K3Sm3NpS8 in R-3m by r2SCAN+rVV10 → me* (DOS) 7.0 mₑ, CB effective density of states at 300 K 4.7e+20 per cm³, gap to the next-higher conduction band in the same spin channel 0.04 eV, hole effective mass mh* 8.6 mₑ, density-of-states mass md* for holes 6.4 mₑ, Nv at 300 K 4e+20 per cm³
Ca3Cu4Ga4 in I-43m by DFT-r2SCAN → ħω_p 3.92 eV, rms electron group velocity at EF 4.84 ×10⁵ m/s, resistivity–mean free path product (ρλ) 16.9 ×10⁻¹⁶ Ω m²